DFT results

TiTaMoGa (No. 99) by DFT-r2SCAN => nearest-neighbour Ta–Mo distance 2.74 angstrom, nearest-neighbour Ti–Mo distance 2.74 angstrom, nearest-neighbour Ti–Ga distance 2.76 angstrom
EuC$_6$ (No. 194) by DFT-r2SCAN => shortest C–C distance 1.44 angstrom, nearest-neighbour Eu–C distance 2.79 angstrom
Ba5Pb4SbO15 (C2/m) by DFT-r2SCAN => nearest-neighbour Sb–O distance 1.98 angstrom, nearest-neighbour Pb–O distance 2.12 angstrom, nearest-neighbour Ba–O distance 2.70 angstrom
Li$_2$PdCl$_5$ (No. 63) by r2SCAN+rVV10 => nearest-neighbour Pd–Cl distance 2.30 angstrom, nearest-neighbour Li–Cl distance 2.41 angstrom
Ag$_2$Cu(NO$_3$)$_4$ (No. 2) by DFT-r2SCAN => nearest-neighbour N–O distance 1.23 angstrom, nearest-neighbour Cu–O distance 1.94 angstrom, nearest-neighbour Ag–O distance 2.40 angstrom
MnCrS4 (P2/m) by r2SCAN+rVV10 => nearest-neighbour Mn–S distance 2.34 angstrom, nearest-neighbour Cr–S distance 2.36 angstrom
Ag3AlF6 (C2/m) by DFT-r2SCAN => nearest-neighbour Al–F distance 1.81 angstrom, nearest-neighbour Ag–F distance 2.30 angstrom
GdLuO$_3$ (No. 62) by DFT-r2SCAN => nearest-neighbour Lu–O distance 2.18 angstrom, nearest-neighbour Gd–O distance 2.26 angstrom
melilite-type Sr$_2$CuSi$_2$O$_7$ by DFT-r2SCAN => nearest-neighbour Si–O distance 1.60 angstrom, nearest-neighbour Cu–O distance 1.92 angstrom, nearest-neighbour Sr–O distance 2.56 angstrom
LaHP$_2$O$_7$·3H$_2$O (No. 41) by r2SCAN+rVV10 => nearest-neighbour H–O distance 0.97 angstrom, nearest-neighbour P–O distance 1.49 angstrom, nearest-neighbour La–O distance 2.42 angstrom
alpha-GaPO4 (P3121) by DFT-r2SCAN => nearest-neighbour P–O distance 1.53 angstrom, nearest-neighbour Ga–O distance 1.82 angstrom
Ni$_2$SbTe$_2$ (No. 194) by r2SCAN+rVV10 => nearest-neighbour Ni–Te distance 2.55 angstrom, nearest-neighbour Ni–Sb distance 2.60 angstrom